First-principles data

## ZnSnO3(001) slab (C2/m), 11.8 Å thick
GGA-PBEsol results
IP: 7.79 eV

## Co3Si (P63/mmc), (0001) surface, 3.9 Å film
GGA-PBEsol results
workfunction: 5.02 eV

## β-Si3N4(0001) slab (P63/m), 7.3 Å thick
PW91 results
remark: doubtful: it includes the strain energy of another functional's geometry
surface energy γ: 2.74 J/m2
measured: Si3N4 (phase not stated): mean surface energy 1.8 J/m² (clean powder surface)

## ordered Sn0.5Si0.2Ge0.3 (R3m)
PET-OMat-S (machine-learned potential) results
GH: 24.97 GPa
VRH Young's modulus: 63.07 GPa
elastic constant C11: 76.03 GPa
elastic constant C12: 26.15 GPa
elastic constant C13: 25.86 GPa
elastic constant C33: 92.30 GPa

## ordered Al0.75Ga0.25P (P-43m)
revPBE results
theoretical band gap Eg: 1.71 eV

## Ga2SiTe (P3m1), (11-20) surface, 8.3 Å film
HSE06+D3(BJ) results
IP: 5.20 eV

## Al2Ga2Sb3Bi (Pmm2)
GGA-PBEsol results
GH: 26.24 GPa
VRH Young's modulus: 66.80 GPa
highest Γ-point phonon frequency of the simulation cell: 314.8 1/cm
ΔE_mix vs. Pmm2 Ga4Sb3Bi and Pmm2 Al4Sb3Bi: 5.157 meV/atom
Poisson's ratio (Hill): 0.273
aggregate compressional wave velocity VP: 3.953 km s⁻¹

## ordered Ba0.5Sr0.5Si2(100) slab (I-4m2), 6.7 Å thick
GGA-PBEsol results
average nearest-neighbour interatomic distance: 2.622 Å
film thickness t from the outermost nuclear positions: 4.647 Å
shortest interatomic contact: 2.327 Å

## Mg6ZnS7 (R-3m), Al-for-Mg substitution (site 2 of 3), 5.56% Al doping
B3LYP results
theoretical energy gap between occupied and unoccupied states: 0.000 eV

## brannerite-type CdV2O6
vdW-DF-C09 results
theoretical band gap Eg: 2.20 eV

## CoNiB2 (Amm2)
GGA-PBEsol results
remark: without LO-TO splitting
highest Γ-point phonon frequency: 759 1/cm

## Heusler Co2NiGe(110) slab (Fm-3m), 4.0 Å thick
GGA-PBEsol results
average nearest-neighbour interatomic distance: 2.386 Å
film thickness t from the outermost nuclear positions: 2.346 Å
shortest interatomic contact: 2.369 Å

## ordered W0.25Mo0.75S2 (Cm), 2D sheet, thickness 1 layer
r2SCAN+rVV10 results
theoretical band gap Eg: 1.81 eV

## TaNb2N3 (P-6m2), neutral Nb vacancy, 24-atom cell
optB88-vdW results
average DOS within approximately ±0.4 eV of the Fermi level: 0.311 states/eV per atom

## ZnTe(110) slab, 10.7 Å thick
bond-order (force field) results
surface energy γ: 0.74 J/m2
measured: surface energy 0.56 J/m² ((110) face, fracture energy, fracture experiments)

## Mn2ZnAl (P4/mmm)
GGA-PBEsol results
magnetization M: 1.25 Bohr magnetons per atom

## Nb2CN(10-10) slab (P-3m1), 10.4 Å thick
GGA-PBEsol results
surface energy γ: 2.66 J/m2

## ordered Cd0.5Zn0.5S (R3m)
PW91+U results
theoretical smallest direct gap: 1.420 eV

## Ga4PAs2Sb (Pmm2), neutral Sb-on-As antisite (site 2 of 2), 32-site supercell, all Δμ = 0 relative to the elemental phases
GGA-PBE results
remark: doubtful: it includes the strain energy of another functional's geometry
defect formation energy: 0.72 eV

## ordered Sn0.5Ge0.5(110) slab (F-43m), H-capped slab of thickness 6.6 Å
optB88-vdW results
remark: doubtful: it includes the strain energy of another functional's geometry
γ (relative to bulk and molecular H2): 0.511 J/m2

## ordered Zr0.5Ti0.5H (Pmmm), neutral Ti vacancy defect, 32-site supercell, all Δμ = 0 relative to the elemental phases
PET-OMAD-S (machine-learned potential) results
defect formation energy: 2.07 eV

## PbSeO3 (P21/m), sheet, 1 layer
DFT-LDA results
electron band mass: 2.86 m_e

## GeSb2Te4(10-11) slab (R-3m), 11.0 Å thick
GGA-PBEsol results
surface energy γ: 0.35 J/m2

## In4PAs2Sb (R3m), neutral As vacancy (site 2 of 2), 32-atom cell, from the pure elements
SevenNet-0 (machine-learned potential) results
defect formation energy: 1.47 eV